Simulation summary

RPBE on rescaled rev-vdW-DF2 geometries run on Ta in place of one Si atom in the top plane of the Si-terminated hexagonal MoSi2(10-11) surface (remark: the same calculation in rev-vdW-DF2 missed its lab check on pure metals) finished: ΔE_sub (Ta from Ta(s), Si to Si(s)) = 1.09 eV, impurity segregation energy, E(this site) − E(same site type 4.5 Å deep) = -0.61 eV
r2SCAN+rVV10 on rescaled rev-vdW-DF2 geometries run on P_Cu defect 2.1 Å below the Cu(111) surface (remark: the same calculation in rev-vdW-DF2 missed its lab check on pure metals) finished: P-on-Cu defect formation energy E_f (chemical potentials: gas-phase PH3 − 3/2 H2 for P, elemental solid for Cu) = -0.04 eV, impurity segregation energy, E(this site) − E(same site type 4.1 Å deep) = 0.01 eV
RPBE on rescaled rev-vdW-DF2 geometries run on Cl in place of one Si atom 3.5 Å below the Ni-terminated δ-Ni2Si(100) surface, axes b < a < c (remark: the same calculation in rev-vdW-DF2 missed its lab check on pure metals; the clean slab may be magnetic; metastable, as a structure with a displaced host atom lies lower) finished: E_f(Cl_Si) vs. HCl(g) − 0.5 H2(g) and solid Si = 4.52 eV
rev-vdW-DF2 run on one S atom filling a single Al vacancy in the top atomic layer of the Al-terminated (110) facet of Al3Ti (remark: this method missed its lab check on pure metals) finished: formation energy of substitutional S on the Al site relative to H2S(g) − H2(g) and Al(s) = -1.22 eV
r2SCAN+rVV10 on rescaled rev-vdW-DF2 geometries run on one W atom replacing one Si atom 4.2 Å under the Si-terminated (10-12) face of TaSi2 (remark: the same calculation in rev-vdW-DF2 missed its lab check on pure metals) finished: ΔE_sub (W from W(s), Si to Si(s)) = 2.47 eV
rev-vdW-DF2 run on substitutional Ag atom in the topmost atomic layer of the stepped Ru(10-15) surface (remark: this method missed its lab check on pure metals) finished: ΔE_sub (Ag from Ag(s), Ru to Ru(s)) = -0.34 eV, impurity segregation energy, E(this site) − E(same site type 3.9 Å deep) = -2.02 eV
RPBE on r2SCAN geometries run on substitutional Zr on the Ti site in amorphous Ti42C17N41, site average (remark: not checked against measurements; a learned potential made the glass) finished: ΔE_sub, reference: bulk Zr, bulk Ti = 0.25 eV
BEEF-vdW on rescaled rev-vdW-DF2 geometries run on CsCl-type RuSi(110) slab with one C-for-Ru substitution 4.2 Å below its Ru/Si-terminated surface, off-site relaxation of C (remark: the same calculation in rev-vdW-DF2 missed its lab check on pure metals) finished: E_sub (C from CH4(g) − 2 H2(g), Ru to Ru(s)) = 5.28 eV
rev-vdW-DF2 run on one Cu atom replacing one Al atom 1.1 Å under the Al-terminated (110) face of Al3Ta (remark: this method missed its lab check on pure metals) finished: ΔE_sub (Cu from Cu(s), Al to Al(s)) = 0.76 eV, impurity segregation energy, E(this site) − E(same site type 4.0 Å deep) = 0.12 eV
BEEF-vdW on rescaled rev-vdW-DF2 geometries run on Cu-substituted NiAl(110) (one Al replaced in the terminating Al/Ni plane) (remark: the same calculation in rev-vdW-DF2 missed its lab check on pure metals) finished: ΔE_sub (Cu from Cu(s), Al to Al(s)) = 1.19 eV, impurity segregation energy, E(this site) − E(same site type 4.2 Å deep) = 0.10 eV
RPBE on rescaled rev-vdW-DF2 geometries run on Al-terminated γ-TiAl(110) with one Al atom replaced by Si at a depth of 5.5 Å, hkl relative to the axes of the 4-atom unit cell (remark: the same calculation in rev-vdW-DF2 missed its lab check on pure metals) finished: ΔE_sub (Si from Si(s), Al to Al(s)) = -0.29 eV
BEEF-vdW on rescaled rev-vdW-DF2 geometries run on Sb substituting for one Zr atom at a depth of 1.1 Å in Si-terminated ZrSi2(021), axes c < a < b, Sb relaxes off the site (remark: the same calculation in rev-vdW-DF2 missed its lab check on pure metals) finished: Sb-on-Zr defect formation energy E_f (chemical potentials: gas-phase SbH3 − 3/2 H2 for Sb, elemental solid for Zr) = 1.53 eV
rev-vdW-DF2 run on Ni in place of one Si atom 2.6 Å below the Si-terminated MnP-type RhSi(011) surface, axes b < a < c (remark: this method missed its lab check on pure metals) finished: substitution energy relative to bulk Si and ferromagnetic bulk Ni = 2.69 eV, impurity segregation energy, E(this site) − E(same site type 4.2 Å deep) = 0.02 eV
RPBE on rescaled rev-vdW-DF2 geometries run on In_Pt defect 4.6 Å below the Pt(111) surface (remark: the same calculation in rev-vdW-DF2 missed its lab check on pure metals) finished: In-on-Pt defect formation energy E_f (chemical potentials: gas-phase InH3 − 3/2 H2 for In, elemental solid for Pt) = -3.00 eV
BEEF-vdW on rescaled rev-vdW-DF2 geometries run on Si/Ti-terminated (131) surface of C54-structured TiSi2 containing one C-on-Si point defect at a depth of 4.6 Å, C relaxes to an off-site position, axes chosen so that a < b < c (remark: the same calculation in rev-vdW-DF2 missed its lab check on pure metals) finished: E_sub (C from CH4(g) − 2 H2(g), Si to Si(s)) = 4.22 eV
rev-vdW-DF2 run on Br in place of one Rh atom 1.8 Å below the Rh(100) surface, Br relaxes off the site (remark: this method missed its lab check on pure metals; metastable, as the impurity lies over 1 eV lower away from the site) finished: E_f(Br_Rh) vs. HBr(g) − 0.5 H2(g) and solid Rh = 2.46 eV, impurity segregation energy, E(this site) − E(same site type 3.7 Å deep) = -0.55 eV
RPBE on rescaled rev-vdW-DF2 geometries run on one F atom replacing one Si atom 3.2 Å under the Si-terminated (110) face of Mo3Si (remark: the same calculation in rev-vdW-DF2 missed its lab check on pure metals) finished: E_f(F_Si) vs. HF(g) − 0.5 H2(g) and solid Si = 5.20 eV
rev-vdW-DF2 run on one arsenic atom incorporated on the cobalt sublattice of CoAl at 4.1 Å below the Al/Co-terminated (110) face (remark: this method missed its lab check on pure metals) finished: energy to replace one cobalt atom with arsenic, referred to gaseous AsH3 less 3/2 H2 and to ferromagnetic solid cobalt = 2.22 eV
r2SCAN+rVV10 on rescaled rev-vdW-DF2 geometries run on Ga in place of one Ni atom 0.5 Å below the Ni/Si-terminated NiSi(111) surface, axes b < a < c (remark: the same calculation in rev-vdW-DF2 missed its lab check on pure metals; a host atom moved far off its site) finished: energy to replace one nickel atom with gallium, referred to gaseous GaH3 less 3/2 H2 and to ferromagnetic solid nickel = -1.06 eV, impurity segregation energy, E(this site) − E(same site type 4.0 Å deep) = -1.94 eV
RPBE on rescaled rev-vdW-DF2 geometries run on substitutional Pt atom in the top layer of Ti(0001) (remark: the same calculation in rev-vdW-DF2 missed its lab check on pure metals; magnetic, but relaxed without spin) finished: ΔE_sub (Pt from Pt(s), Ti to Ti(s)) = -2.15 eV, impurity segregation energy, E(this site) − E(same site type 4.5 Å deep) = -0.41 eV
r2SCAN+rVV10 on rescaled rev-vdW-DF2 geometries run on W in place of one Si atom 1.9 Å below the Co/Si-terminated CoSi2(110) surface (remark: the same calculation in rev-vdW-DF2 missed its lab check on pure metals) finished: ΔE_sub (W from W(s), Si to Si(s)) = 0.95 eV, impurity segregation energy, E(this site) − E(same site type 3.8 Å deep) = -0.21 eV
RPBE on rescaled rev-vdW-DF2 geometries run on substitutional indium impurity on a host site 0.7 Å below the stepped (321) face of molybdenum (remark: the same calculation in rev-vdW-DF2 missed its lab check on pure metals; run without spin, though it may be magnetic) finished: In-on-Mo defect formation energy E_f (chemical potentials: gas-phase InH3 − 3/2 H2 for In, elemental solid for Mo) = -2.60 eV, impurity segregation energy, E(this site) − E(same site type 4.0 Å deep) = -2.02 eV
r2SCAN+rVV10 on rescaled rev-vdW-DF2 geometries run on one silver atom incorporated on the silicon sublattice of CoSi at 4.4 Å below the Co/Si-terminated (100) face (remark: the same calculation in rev-vdW-DF2 missed its lab check on pure metals; the slab may have a lower magnetic state; the clean slab may be magnetic) finished: ΔE_sub (Ag from Ag(s), Si to Si(s)) = 3.43 eV
BEEF-vdW on rescaled rev-vdW-DF2 geometries run on substitutional Cu atom in the top layer of Ta(110) (remark: the same calculation in rev-vdW-DF2 missed its lab check on pure metals) finished: ΔE_sub (Cu from Cu(s), Ta to Ta(s)) = 0.00 eV, impurity segregation energy, E(this site) − E(same site type 4.6 Å deep) = -0.70 eV
rev-vdW-DF2 run on Zn in place of one Al atom 2.3 Å below the Al-terminated θ-CuAl2(001) surface (remark: this method missed its lab check on pure metals; run without spin, though it may be magnetic) finished: ΔE_sub (Zn from Zn(s), Al to Al(s)) = 0.24 eV, impurity segregation energy, E(this site) − E(same site type 4.7 Å deep) = -0.01 eV
RPBE on rescaled rev-vdW-DF2 geometries run on Zn_W defect 4.4 Å below the W(110) surface (remark: the same calculation in rev-vdW-DF2 missed its lab check on pure metals) finished: ΔE_sub (Zn from Zn(s), W to W(s)) = 1.16 eV
PBEsol on r2SCAN geometries run on substitutional Ir on the Cu site in amorphous Cu50Zr50, site average (remark: not checked against measurements; a learned potential made the glass) finished: ΔE_sub, reference: bulk Ir, bulk Cu = -1.36 eV
RPBE on rescaled rev-vdW-DF2 geometries run on Ag substituting for one Pt atom at a depth of 1.0 Å in Si-terminated PtSi(011), off-site relaxation of Ag, indices for a cell with b < a < c (remark: the same calculation in rev-vdW-DF2 missed its lab check on pure metals) finished: ΔE_sub (Ag from Ag(s), Pt to Pt(s)) = 1.74 eV, impurity segregation energy, E(this site) − E(same site type 4.0 Å deep) = -0.46 eV
r2SCAN+rVV10 on rescaled rev-vdW-DF2 geometries run on N in place of one Ta atom 0.9 Å below the N-terminated ε-TaN(10-11) surface, N relaxes off the site (remark: the same calculation in rev-vdW-DF2 missed its lab check on pure metals; metastable, as a structure with a displaced host atom lies over 1 eV lower) finished: N-on-Ta defect formation energy E_f (chemical potentials: gas-phase NH3 − 3/2 H2 for N, elemental solid for Ta) = 4.33 eV, impurity segregation energy, E(this site) − E(same site type 3.3 Å deep) = -1.94 eV
rev-vdW-DF2 run on Si-terminated tetragonal WSi2(112) with Ni substituted for one first-layer Si atom (remark: this method missed its lab check on pure metals; metastable, as the impurity lies lower away from the site) finished: substitution energy relative to bulk Si and ferromagnetic bulk Ni = 0.62 eV, impurity segregation energy, E(this site) − E(same site type 4.4 Å deep) = -0.79 eV
BEEF-vdW on rescaled rev-vdW-DF2 geometries run on F-substituted RuAl(110) (one Al replaced in the terminating Al/Ru plane), off-site relaxation of F (remark: the same calculation in rev-vdW-DF2 missed its lab check on pure metals) finished: E_f(F_Al) vs. HF(g) − 0.5 H2(g) and solid Al = 1.98 eV, impurity segregation energy, E(this site) − E(same site type 4.2 Å deep) = -3.75 eV
RPBE on rescaled rev-vdW-DF2 geometries run on Mg in place of one Nb atom 3.3 Å below the Si-terminated NbSi2(10-12) surface (remark: the same calculation in rev-vdW-DF2 missed its lab check on pure metals) finished: ΔE_sub (Mg from Mg(s), Nb to Nb(s)) = 2.56 eV, impurity segregation energy, E(this site) − E(same site type 4.1 Å deep) = -0.32 eV